Calculated properties

Cl-doped Σ13 (31$\bar{4}$0)[0001] symmetric tilt grain boundary in hcp Ru, 0.83 nm² per solute atom by r²SCAN (remark: not checked against measurements; the host has moments that may be an artifact) => surface binding energy of the solute relative to a substitutional site in bulk Ru, negative for binding, at the most stable site on either fracture surface -6.70 eV